First-principles data

α-SnO (No. 129) (P4/nmm starting geometry) was studied in PBE+D3(BJ), where its N(E) within ~0.4 eV of E$_{F}$ equals 0.044 states/eV per atom, its G$_{VRH}$ equals 25.84 GPa, its E$_{VRH}$ equals 64.19 GPa, its elastic constant C$_{11}$ equals 93.26 GPa, its elastic constant C$_{12}$ equals 82.70 GPa and its elastic constant C$_{13}$ equals 13.90 GPa.
Within PBEsol, klockmannite CuSe (No. 194) (under biaxial strain of +1.6% in the (0001) plane) is found to have a N(E) within ~0.4 eV of E$_{F}$ of 0.363 states/eV per atom, an E(ε) − E(0) of 5.937 meV per atom and a mean biaxial stress (tension positive) of 3.087 GPa.